According to EAM (force field), AgCuAl3 intermetallic (space group No. 8) (uniaxial [100] strain of +2.4%, laterally clamped) (remark: doubtful: it relaxed to a cell whose proportions differ from the given one's by over 8%) has an E_strain of 4.491 meV/atom and a uniaxial stress σ (positive in tension) of 3.537 GPa.

According to GFN1-xTB (tight binding), ZrTi3O8 (space group C222) (+3% biaxial strain in the (010) plane) has an E_strain of 11.67 meV/atom and a mean biaxial stress (tension positive) of 5.704 GPa.

According to DFT (PBEsol), In7N2P3As2 (space group Cm) (-0.5% biaxial strain in the (010) plane) has an E_strain of 0.534 meV/atom and a mean biaxial stress (tension positive) of -0.700 GPa.

According to MACE-MPA-0 (machine-learned potential), half-Heusler NiErSb (biaxial ε_∥ = -0.75%, (001) plane) has an E_strain of 1.613 meV/atom and a mean biaxial stress (tension positive) of -1.653 GPa.

According to PET-OMat-S (machine-learned potential), Ru3Pt intermetallic (space group No. 25) (uniaxial strain ∥ [010]: +1.6%) has an E_strain of 4.423 meV/atom and a uniaxial stress σ (positive in tension) of 6.266 GPa.

At the DFT (PBEsol) level, chalcopyrite InCuSe2 (biaxially strained by +1.5% in the (001) plane, cell otherwise fixed) shows an E_strain of 4.391 meV/atom and a mean biaxial stress (tension positive) of 1.885 GPa.

At the DFT (PBE) level, hafnium zirconium oxide (HfZr3O8) (space group No. 121) (biaxial ε_∥ = +1.5%, (001) plane) shows an E_strain of 8.154 meV/atom and a mean biaxial stress (tension positive) of 7.619 GPa.

At the DFT (PBE) level, scandium aluminum indium nitride (Sc2AlIn3N6) (space group No. 1) (biaxial ε_∥ = +1.5%, (010) plane) shows an E_strain of 4.014 meV/atom and a mean biaxial stress (tension positive) of 3.063 GPa.

According to PET-OMAD-S+D3(BJ) (machine-learned potential), GaIn3Te2Se2 (space group No. 156) (biaxially strained by +1.5% in the (0001) plane, cell otherwise fixed) has an E_strain of 3.525 meV/atom and a mean biaxial stress (tension positive) of 1.255 GPa.

According to MEAM (force field), aluminum nitride (AlN) (biaxial ε_∥ = -4.5%, (11-20) plane) has an E_strain of 22.30 meV/atom and a mean biaxial stress (tension positive) of -7.171 GPa.

At the r2SCAN meta-GGA level, Ti3VAl2C2 (space group P3m1) (+2% biaxial strain in the (0001) plane) shows an E_strain of 10.26 meV/atom and a mean biaxial stress (tension positive) of 6.125 GPa.

According to Stillinger-Weber (force field), zinc-blende CdS (space group F-43m) (+0.75% biaxial strain in the (111) plane) has an E_strain of 1.192 meV/atom and a mean biaxial stress (tension positive) of 1.015 GPa.

According to PET-MAD-S 1.6 (machine-learned potential), TiSiO4 (space group No. 65) (biaxial ε_∥ = -1.5%, (001) plane) has an E_strain of 5.915 meV/atom and a mean biaxial stress (tension positive) of -7.228 GPa.

According to DFT-LDA, CuPt-ordered In2AsSb (space group R3m) (+2.4% shear strain between [1-100] and [11-20]) has an E_strain of 1.284 meV/atom and a shearing stress (τ) of 0.578 GPa.

According to PET-OMAD-S (machine-learned potential), Ga2PSb (space group No. 115) (biaxially strained by +3% in the (001) plane, cell otherwise fixed) has an E_strain of 17.86 meV/atom and a mean biaxial stress (tension positive) of 3.651 GPa.

At the Tersoff (force field) level, GeSi3 (space group No. 115) (biaxial ε_∥ = -4.5%, (001) plane) shows an E_strain of 39.91 meV/atom and a mean biaxial stress (tension positive) of -6.989 GPa.

According to SevenNet-l3i5 (machine-learned potential), Sn3GeSi2 (space group No. 156) (biaxial ε_∥ = +0.5%, (10-10) plane) has an E_strain of 0.382 meV/atom and a mean biaxial stress (tension positive) of 0.434 GPa.

At the PET-OMAD-S+D3(BJ) (machine-learned potential) level, W4S7Te (space group No. 156) (uniaxial [11-20] strain of +3%, laterally clamped) shows an E_strain of 11.06 meV/atom and a uniaxial stress σ (positive in tension) of 6.791 GPa.

According to DFT (PBEsol), yttrium gallium aluminum nitride (YGa2AlN4) (space group No. 6) (uniaxial [100] strain of +1.6%, laterally clamped) has an E_strain of 2.311 meV/atom and a uniaxial stress σ (positive in tension) of 3.838 GPa.

At the DFT (PBEsol) level, zinc-blende BeSe (uniaxial strain ∥ [111]: -2.4%) shows an E_strain of 5.199 meV/atom and a uniaxial stress σ (positive in tension) of -3.896 GPa.

At the MEAM (force field) level, Cu3Ni intermetallic (space group No. 139) (uniaxial [100] strain of +2%, laterally clamped) shows an E_strain of 2.744 meV/atom and a uniaxial stress σ (positive in tension) of 3.735 GPa.

According to r2SCAN+rVV10, Ga3InTeSe3 (space group No. 156) (biaxial ε_∥ = -0.75%, (0001) plane) has an E_strain of 1.024 meV/atom and a mean biaxial stress (tension positive) of -0.814 GPa.

According to PET-OMAD-S+D3(BJ) (machine-learned potential), Zn2Cd4S3Se3 (space group No. 156) (strained +1.5% in shear between [11-20] and [0001]) has an E_strain of 0.281 meV/atom and a shearing stress (τ) of 0.246 GPa.

According to GFN1-xTB (tight binding), wurtzite InAs (space group P63mc) (+1% biaxial strain in the (0001) plane) has an E_strain of 1.544 meV/atom and a mean biaxial stress (tension positive) of 0.883 GPa.

According to PET-OMat-S (machine-learned potential), Nb2TaCO2 (space group No. 8) (uniaxial strain ∥ [010]: +1%) has an E_strain of 1.136 meV/atom and a uniaxial stress σ (positive in tension) of 3.135 GPa.

At the DFT (PBEsol) level, lanthanum indium aluminum antimonide (La2InAl2Sb) (space group No. 44) (biaxial ε_∥ = -2%, (001) plane) shows an E_strain of 7.205 meV/atom and a mean biaxial stress (tension positive) of -2.217 GPa.

According to GFN1-xTB (tight binding), MoWS3Se (space group No. 156) (biaxially strained by +1.6% in the (0001) plane, cell otherwise fixed) (remark: doubtful: it relaxed to a cell whose proportions differ from the given one's by over 8%) has an E_strain of 5.630 meV/atom and a mean biaxial stress (tension positive) of 3.065 GPa.

At the DFT (PBE) level, Ge5SiN8 (space group No. 216) (biaxial ε_∥ = +3%, (111) plane) shows an E_strain of 29.25 meV/atom and a mean biaxial stress (tension positive) of 15.03 GPa.

At the PET-OMat-S+D3(BJ) (machine-learned potential) level, a two-dimensional crystal of PtZrS2Se2 (uniaxial strain of +0.75% in the sheet plane, transverse to the shortest primitive vector) shows an E_strain of 0.237 meV/atom and a uniaxial stress as force per unit width (positive for tension) of 0.322 N/m.

At the DFT (PBE) level, barium silver selenide (BaAg2Se2) (space group No. 139) (biaxial ε_∥ = +1%, (001) plane) shows an E_strain of 1.071 meV/atom and a mean biaxial stress (tension positive) of 0.758 GPa.

At the GFN1-xTB (tight binding) level, CuAu-ordered Ga2PAs (biaxial ε_∥ = +1.6%, (001) plane) shows an E_strain of 3.347 meV/atom and a mean biaxial stress (tension positive) of 1.433 GPa.

At the SevenNet-l3i5+D3(BJ) (machine-learned potential) level, a two-dimensional crystal of BiSbI6 (in-plane ε_xx = ε_yy = -0.8%) shows an E_strain of 0.490 meV/atom and a mean in-plane 2D stress (positive = tensile) of -0.167 N/m.